Simulation summary

Co diffusion along the Σ17 (410)[001] symmetric tilt grain boundary in fcc Cu; PBEsol (remark: the same calculation in r2SCAN missed its lab check; may depend on the cell's width); migration barrier of the Co interstitial or interstitialcy (along [1-40]): 1.39 eV